formula, space group, system, theory, remark, result
non-crystalline In-Zn oxide of metal composition In:Zn = 1:1, -, "O atom (bonded to 1 In and 2 Zn; 3.30 Å from the defect) at an O vacancy (charge +2; the missing O was bonded to 1 In and 3 Zn; nearest metals In at 1.9 Å, Zn at 2.2 Å, Zn at 2.6 Å, Zn at 3.0 Å and Zn at 3.3 Å)", LAK on r2SCAN geometries, "such values missed their lab check; a learned potential made the glass; includes a lasting rearrangement of the glass; the sign means little, as η is near 1", quadrupole coupling C_Q of ¹⁷O -3.26 MHz
"Mn-doped 4H-SiC (P6₃mc, 3.0×10²¹ cm⁻³, 6.25% of Si sites substituted)", -, "dopants: neutral and periodic, site: quasi-cubic, neighbors: 4 C, lattice: undoped r2SCAN, site symmetry: 3m, SOC: off", DFT (r2SCAN), "not checked against measurements; another form is close in energy, and other methods may prefer it", magnetic moment per dopant 3 μB; magnetic moment on Mn 3.04 μB; magnetic moment on Mn's neighbors -0.31 μB
"aqueous Ge(SiH3)(OH)2-SiH3 + HF reaction (Ge–Si cleavage, SiGe cluster model)", -, "microsolvated by 4 extra waters, 1 mol/L etchant, associative route, not the most favorable path found", ωB97M-V/SMD//B3LYP-D4, this method missed its lab check; ωB97M-V's barriers for Ge and SiGe are far above those from measured etch rates, Gibbs energy barrier at 25 °C (largest rise from the reactants or any minimum reached first) 149.3 kJ/mol
amorphous In-Ga-Zn oxide (In:Ga:Zn = 4:1:1), -, "O atom (neighbours In at 2.14 Å (which has 6 O), In at 2.18 Å (6 O), In at 2.24 Å (5 O), In at 2.40 Å (5 O)), defect-free, quenched sample 7, rearranged to a lower form, 1 eV broadening, energy scale calibrated to ZnO's measured peak", LAK with a full core hole on r2SCAN geometries, such values missed their lab check; a learned potential made the glass, onset of the O K-edge absorption (where the cross-section reaches 0.25 Mb) 531.47 eV; centroid of the O K-edge absorption (over 528 to 548 eV) 537.98 eV; peak energy of the O K-edge absorption (1st of 2 peaks) 533.4 eV; peak energy of the O K-edge absorption (2nd of 2 peaks) 538.6 eV
the aqueous cleavage of the Hf-O bond of Hf(OSiH3)2(OH)-OSiH3 (a cluster model of a silicate of Hf) by OH⁻, -, "3 further explicit waters, etchant at 1 mol/L, hydrolysis", LC-ωPBE-D3(BJ)/SMD//B3LYP-D4, "this method missed its lab check; includes the metal's uptake of water; the metal may hold too few waters; forms with a further bridge, which can be much lower, were left out", "Gibbs energy of the reactant complex relative to the separated reactants (25 °C) -78.3 kJ/mol; Gibbs energy of the transition state relative to the separated reactants (Hf-O breaks, 25 °C) -21.4 kJ/mol; Gibbs energy of the product complex relative to the separated reactants (25 °C) -52.2 kJ/mol"
beta-Ga2O3, C2/m, "Mo on Ga's site, charge +2, spin 1/2, on the Ga site with 6 O at a mean 2.00 Å, about Cs symmetry, nucleus: Ga with 6 O at 1.91 to 2.11 Å, 3.14 Å from the atom with the most spin, mean of 2 alike", r2SCAN on HSE06 geometries, -, quadrupole coupling eQVzz/h of ⁶⁹Ga 15.3 MHz; net spin on the atom (in its Voronoi cell) 0.013 electrons
cyclo[CCH(O)CH2CH2CCHCH2CH2]* → cyclo[CCCH2CH2CCH(O)CH2CH2]* + H* on Ir(100), -, -, rev-vdW-DF2, not checked against measurements, reaction energy (each species adsorbed separately) -0.48 eV
"the aqueous conversion of [TeO(C2HO4)2(OH)3]⁻ (octahedral, singlet, ligand bound by 2 carboxyl O, protonated at carboxyl O ×2) to [Te(C2O4)2(OH)3]⁻ (octahedral, singlet, ligand bound by 3 carboxyl O)", -, "balanced by liquid water; ligand, in any protonation state: oxalate", LC-ωPBE-D3(BJ)/SMD//B3LYP-D4 with no outer waters, not checked against measurements, standard Gibbs energy change at 25 °C -2.4 kJ/mol
non-crystalline In-Zn oxide of metal composition In:Zn = 1:2, -, "Zn atom (bonded to 4 O at 1.87 to 2.09 Å), undefected host, quenched structure no. 6", HSE06 on r2SCAN geometries, such values missed their lab check; a learned potential made the glass, quadrupole coupling C_Q of ⁶⁷Zn 27.3 MHz
solid Y2O3, Ia-3, etch reaction 1/2 Y2O3(s) + 3 HCl(g) + 2 N2H4(g) → YCl3(N2H4)2(g) + 1.5 H2O(g), ωB97M-V//r2SCAN+rVV10, only r2SCAN+rVV10 has a lab check's verdict, overall reaction energy per atom removed -1.64 eV
AlN, -, "vanadium-for-aluminum substitution, charge 0, spin 1, about C3v symmetry, nucleus: Al with 4 N at 1.88 to 1.90 Å, 3.12 Å from the atom with the most spin, mean of 3 alike", r2SCAN on HSE06 geometries, -, quadrupole coupling eQVzz/h of ²⁷Al 1.88 MHz; net spin on the atom (in its Voronoi cell) 0.006 electrons
HfO2, "Pca21, No. 29", "complex of a magnesium-for-hafnium substitution and a scandium-for-hafnium substitution (Mg_Hf–Sc_Hf), lowest-energy configuration for each charge state", hybrid DFT (HSE06), the pair may not be bound; not checked against measurements, "change in formation energy at a hydrostatic volume change of -1.5% (charge -3, Fermi level at the valence band top) 90 meV; change in formation energy at a hydrostatic volume change of +1.5% (charge -3, Fermi level at the valence band top) -92 meV; change in formation energy at -2% biaxial strain in the (001) plane (charge -3, Fermi level at the valence band top) -20 meV; change in formation energy at +2% biaxial strain in the (001) plane (charge -3, Fermi level at the valence band top) -123 meV; change in formation energy at -1% strain under uniaxial stress along [100] (charge -3, Fermi level at the valence band top) -46 meV; change in formation energy at +1% strain under uniaxial stress along [100] (charge -3, Fermi level at the valence band top) 33 meV"